Calculated properties

According to DFT-HSE06, Ag2Ga2S3Te in C2, no. 5 (-3% biaxial strain in the (001) plane) has a cell volume per atom of 23.1 A^3/atom.
At the HSE06+D3(BJ) level, 1T-SnSe2 (+2% uniaxial strain along [0001]) shows a calculated lowest direct bandgap of 1.868 eV. Measurements on unstrained SnSe2 (CdI2 type (C6), P-3m1) find a smallest direct gap of 1.62 eV (direct transition, optical absorption).
According to DFT-r2SCAN, HfWO4 in Cmmm, no. 65 has a cell volume per atom of 11.9 A^3/atom.
At the DFT (LDA) level, H in I4/mmm shows a cell volume per atom of 7.6 A^3/atom.
At the PET-OMat-S (machine-learned potential) level, RbTlS2 in P-6m2, no. 187 shows a Hill shear modulus of 5.71 GPa, an E_Hill of 15.32 GPa, an elastic stiffness coefficient c11 of 30.93 GPa, an elastic stiffness coefficient c12 of 25.37 GPa, an elastic stiffness coefficient c13 of 5.45 GPa and an elastic stiffness coefficient c33 of 21.47 GPa.
According to DFT-PBEsol, NbNi2Ag in P4/mmm has a cell volume per atom of 13.7 A^3/atom.
According to DFT-HSE06, anti-ReO3 Cu3N (+2.4% biaxial strain in the (110) plane) has a lowest ω_opt(Γ) (< 0 if imaginary) of 99.47 1/cm.
At the DFT-PBEsol level, BaSrAuGa in R3m (on the lattice of BaSrIrGa) shows an intrinsic resistivity at 300 K of 118.2 μΩ cm.
According to SevenNet-l3i5 (machine-learned potential), CaPbHfZrO6 in Cm, no. 8 has a highest zone-center phonon frequency of the computed cell of 751.8 1/cm.
According to DFT-HSE06, CaSc2HfO6 in R-3, no. 148 has a calculated energy gap of 6.26 eV.
At the vdW-DF2 level, Ca3Fe2PbO9 in P-3m1, no. 164 (remark: doubtful: it includes the strain energy of another functional's geometry) shows a ΔHf of -2.20 eV per atom.
At the TPSS level, AuB in I4/mmm, no. 139 shows a cell volume per atom of 14.4 A^3/atom.
At the DFT-PBEsol level, CrCo2Zn in Fm-3m, no. 225 shows a ΔHf of 0.07 eV per atom.
According to r2SCAN+rVV10, A15 V3Ge (-1.2% uniaxial strain along [110]) has a near-Fermi-level density of states (DOS, window half-width ≈ 0.2 eV) of 1.383 states/eV per atom, a ΔE vs. the undeformed cell of 0.761 meV atom⁻¹ and a σ (uniaxial, tension positive) of -1.657 GPa.
At the GFN1-xTB (tight binding) level, 1T-NbSe2 (-0.75% uniaxial strain along [1-100]) shows a calculated energy gap of 0.00 eV. Measurements on unstrained NbSe2 (trigonal prismatic polymorph) find a band gap of 0 eV (a metal, no gap).
According to DFT-PBEsol, TiAg in Pmma (remark: without LO-TO splitting) has a maximum zone-center phonon frequency (no LO-TO splitting) of 232 1/cm.
According to MACE-MPA-0 (machine-learned potential), K2NiF4-type Rb2MgF4 (+2% uniaxial strain along [100]) has a lowest ω_opt(Γ) (< 0 if imaginary) of 74.35 1/cm.
At the DFT-r2SCAN level, LaCeIr2Ga6 in Amm2 shows a near-Fermi-level density of states (DOS, window half-width ≈ 0.2 eV) of 0.884 states/eV per atom.
According to DFT-PBEsol, AgLaPtAu in R3m, no. 160 has a ΔHf of -0.58 eV per atom.
According to DFT-PBEsol, Pb2CGe in P-4m2, no. 115 has a near-Fermi-level density of states (DOS, window half-width ≈ 0.2 eV) of 0.242 states/eV per atom, a Hill shear modulus of 19.17 GPa, an E_Hill of 51.84 GPa, an elastic stiffness coefficient c11 of 80.11 GPa, an elastic stiffness coefficient c12 of 50.73 GPa and an elastic stiffness coefficient c13 of 48.22 GPa.
At the SevenNet-l3i5 (machine-learned potential) level, LaY2Rh3C6 in C2, no. 5 shows a cell volume per atom of 14.1 A^3/atom.
According to DFT-HSE06, Cu2GeS2Se in Imm2, no. 44 has a bulk modulus of 69 GPa.
According to DFT-PBEsol, PdAu2Zn2 in R-3m, no. 166 (-1.5% biaxial strain in the (0001) plane) (remark: without LO-TO splitting) has a maximum zone-center phonon frequency (no LO-TO splitting) of 202 1/cm.
According to MS1, VNb2C2 in Immm, no. 71 has a near-Fermi-level density of states (DOS, window half-width ≈ 0.2 eV) of 0.423 states/eV per atom.
According to DFT-r2SCAN, CsKLi2Sn2S4 in Cm has a ρ of 3.261 g/cc, a mean nearest-neighbour distance of 2.629 Å, a unit-cell parameter a of 15.66 Å, a b-axis lattice constant of 4.010 Å, a unit cell dimension c of 9.398 Å and a conventional unit-cell parameter β of 107.9 deg.
At the rVV10 level, ZrSeTe in P-3m1, no. 164 shows a lowest ω_opt(Γ) (< 0 if imaginary) of 23.88 1/cm.
At the DFT-HSE06 level, Zn5Tl2S8 in I-4m2, no. 119 (on the lattice of Zn5In2S8) shows a calculated lowest direct bandgap of 1.775 eV.
At the DFT-HSE06 level, ZrCu2 in P21/m, no. 11 (on the lattice of ZrGe2) shows a calculated energy gap of 0.00 eV.
At the PET-OMAD-S+D3(BJ) (machine-learned potential) level, HgZn2Te3 in Imm2, no. 44 shows a bulk modulus of 51 GPa.
According to DFT-HSE06, Ba4MgZn3Ge4 in I-42m, no. 121 (remark: without LO-TO splitting) has a maximum zone-center phonon frequency (no LO-TO splitting) of 261 1/cm.
At the TM level, ZnSb2 in I4122 shows a near-Fermi-level density of states (DOS, window half-width ≈ 0.2 eV) of 0.060 states/eV per atom.
According to DFT-PBEsol, Hf2TaNbSi2 in Immm (remark: doubtful: it relaxed to a cell whose proportions differ from the given one's by over 8%) has a calculated energy gap of 0.00 eV.